DFT results

With GGA-PBEsol, we obtain for the (11-20) face of rhombohedral SnPb in R-3m (d_slab = 5.1 Å) a surface formation energy of 0.4 J/m².
Calculations on Ga4AlP5 in I-4 with GGA-PBE yield an E_f of -0.5 eV per atom.
With PET-OMAD-S (machine-learned potential), we obtain for the (010) face of monoclinic MgAuCa6 in C2/m (d_slab = 8.7 Å) a surface formation energy of 0.3 J/m².
Calculations on a neutral O-site vacancy (site 6 of 6) in monoclinic ordered In0.5Ga1.5O3 in Cm (30 atoms per supercell, pure elements as reference) with GGA-PBE (remark: doubtful: it includes the strain energy of another functional's geometry) yield an energy of formation of 3.9 eV.
Calculations on Ni at the Li position in rhombohedral MnLiF3 in R-3 (1 out of 8) with PBEsol+U yield a total spin magnetic moment of the cell of 1.074 μ_B and a highest spin moment of any atom of 4.630 μ_B.
Calculations on a neutral Pt vacancy in L12 Fe3Pt in Pm-3m (32-atom cell, Fe-rich) with MACE-MPA-0 (machine-learned potential) yield an energy of formation of 2.4 eV.
With HSE, we obtain for CaC2-type strontium carbide a theoretical largest gap near EF of 2.956 eV and a theoretical electronic gap between occupied and empty levels of 2.956 eV.
Calculations on a neutral Bi-on-vanadium antisite in monoclinic VBiP2Br2 in Pm (24 atoms per supercell, pure elements as reference) with PBE+D3(BJ) yield an energy of formation of 0.8 eV.
Calculations on Pb at the Ga position in monoclinic ordered In0.5Ga0.25Al0.25N in Pm (1 out of 4) with GGA-PBE yield a unit-cell parameter a of 5.535 Å, a unit cell dimension b of 3.395 Å, a length of lattice vector c of 5.922 Å, a mean distance between the dopant and its 4 nearest neighbours of 2.256 Å and a relative change in volume per atom of 3.494 %.
Calculations on I substituting for S (site 2 of 2) in Hf2SSeTe2 in Cm (1 in 4) with PBE+D3(BJ) yield a density of electronic states g(E) within roughly 0.4 eV on either side of the Fermi level of 0.241 states/eV per atom.
With LDA, we obtain for a two-dimensional crystal of CdI2-type titanium ditelluride (1 layer thick) a density of electronic states g(E) within roughly 0.2 eV on either side of the Fermi level of 0.490 states/eV per atom.
Calculations on the (100) face of orthorhombic NbTaO5 in Pmn21 (d_slab = 3.8 Å) with PET-OMAD-S (machine-learned potential) yield a surface formation energy of 0.6 J/m².
Calculations on ferroelectric orthorhombic zirconia with LDA yield an E_f of -3.9 eV per atom. Measurements on ZrO2 (phase not stated) find a formation enthalpy of -1100.6 kJ/mol (298 K).
With GGA-PBE, we obtain for O at the N position (site 6 of 8) in monoclinic ordered Ge1.5Si1.5N4 in Pm (1 out of 16) a unit-cell parameter a of 7.956 Å, a unit cell dimension b of 3.031 Å, a length of lattice vector c of 7.960 Å, a mean distance between the dopant and its 3 nearest neighbours of 1.871 Å and a relative change in volume per atom of 1.475 %.
Calculations on tetragonal CuMnAl2 in P4/mmm with r²SCAN yield a magnetization M of 0.7 Bohr magnetons per atom.
With SevenNet-0 (machine-learned potential), we obtain for the (010) face of orthorhombic SnS (tin monosulfide) in Pnma (d_slab = 6.0 Å) a surface formation energy of 0.3 J/m².